Computed values

ZnHfO3 in R-3
functional: r²SCAN+D3(BJ)-ATM
static dielectric constant: 19.2